Calculated properties

## beta-Si3N4, point defect H_N, 2c (on the threefold axis) N site, neutral, H relaxed off the site, 1e20 defects/cm³, averaged over directions
r2SCAN + T-matrix and Boltzmann transport results
remark: this method missed its lab check; this method makes the pure crystal's conductivity far too high; rough, as an atom is too loosely held to be harmonic
kL (T = 300 K, boundary scattering length 20 nm): 17.7 W m⁻¹ K⁻¹
kL (T = 300 K, boundary scattering length 100 nm): 32.5 W m⁻¹ K⁻¹
kL (T = 300 K, boundary scattering length 1000 nm): 50.5 W m⁻¹ K⁻¹

## Ru(0001), with a quarter layer of O in hcp hollows (2×2), Cl atom (in C3H7ClSi; bonded to Si, and to Ru of the surface) of reacted Si(nPr)Cl3 (split into C3H7ClSi (on O and Ru) and 2 × Cl (on Ru)), coverage 0.99 per nm²
r2SCAN ΔSCF on r2SCAN+rVV10 geometries results
remark: its lab check passed, but had no case like this; other products may be lower
chlorine 2p3/2 electron binding energy below the Fermi level after calibration against a single experimental peak: 198.71 eV

## diamond cubic Si (space group Fd-3m), Co on Si's site, in its lowest form at each charge
HSEsol results
relaxation volume in charge state -1 with the Fermi level at the valence band maximum: -3.6 Å3
defect relaxation volume in charge state -1 at EF = E_CBM: -0.9 Å3
min. slope of formation energy vs. (001) biaxial tensile strain across orientational variants of the defect, q = -1, EF = VBM: -64 meV/%
max. slope of formation energy vs. (001) biaxial tensile strain across orientational variants of the defect, q = -1, EF = VBM: 74 meV/%
strain derivative of the defect formation energy for uniaxial stress along [110] (tensile strain positive), charge state -1, EF at the VBM, minimum over defect orientations: -30 meV/%
formation energy change per unit tensile strain under [110] uniaxial stress, highest value over orientations, q = -1, EF at the valence band maximum: 34 meV/%

## amorphous InGaZnO4 (a-InGaZnO4), Ga atom (bonded to 4 O; 2.61 Å from the defect) at interstitial H (charge +1; as a hydroxyl; nearest metals Zn at 2.3 Å, In at 2.5 Å, Zn at 2.6 Å, Ga at 2.6 Å and Zn at 2.8 Å)
HSE06 on r2SCAN geometries results
remark: such values missed their lab check; a learned potential made the glass
⁷¹Ga quadrupolar coupling constant C_Q: 19.1 MHz